crystal  space group  case  method  remark  Seebeck coefficient at 300 K (doping 1e+18 per cm³) [μV/K]  Seebeck coefficient at 300 K (doping 1e+19 per cm³) [μV/K]  Seebeck coefficient at 300 K (doping 1e+20 per cm³) [μV/K]  Seebeck coefficient at 300 K (doping 1e+21 per cm³) [μV/K]
CaNb2O6  Pbcn  electrons  HSE06 + spin-orbit coupling  The electrons are so heavy that they may hop rather than move in bands, which the calculation assumes  -795  -597  -398  -201
Ca2VN3  C2/c  electrons  HSE06 + spin-orbit coupling  -  -658  -459  -262  -79
AgAlGeSe4  I-4  holes  r2SCAN + spin-orbit coupling  -  695  497  305  134
MgCd3O4  Cmmm  holes  r2SCAN + spin-orbit coupling  The undoped crystal's own electrons and holes change the coefficient by 10 μV/K or more up to 10¹⁸ per cm³ at 600 K and up to 10¹⁹ at 900 K, and the second set's often at heavier doping and lower temperature too. Those values, of which some even have their sign reversed, hang on the gap, and on giving electrons and holes the same relaxation time. r2SCAN usually makes a gap too narrow. HSE06 gives these bands a gap of 1.33 eV  670  473  286  131